First-principles data

Task: estimate the HSE06 hybrid DFT result for tin-site scandium (Sc_Sn) in rutile tin dioxide (charge 0, spin 1/2, about Cs symmetry, nucleus: Sn with 6 O at 2.06 to 2.08 Å, 4.8 Å from the atom with the most spin, mean of 2 alike) (remark: the isotropic part lacks core polarization).
Answer: isotropic ¹¹⁹Sn hyperfine coupling constant A_iso 15.8 MHz and ¹¹⁹Sn dipolar hyperfine coupling T (A∥ = a_iso + 2T) -0.72 MHz